rev-vdW-DF2 run on CHCHCC(C)O* + O* → CCHCC(C)O* + OH* on Ir(211) (remark: this method missed its lab check) finished: reaction barrier referenced to the separately adsorbed reactants = 1.95 eV
harmonic transition-state theory on rev-vdW-DF2 run on the reaction Mo(NH3)(Cp)* → Mo(Cp)* + NH3* on Mo/N-terminated β-Mo2N(001) (remark: this method missed its lab check on barriers; the program warned about an electronic state) finished: lg(k_rev/s⁻¹) at 300 °C, site-normalised, unit coverages = 6.6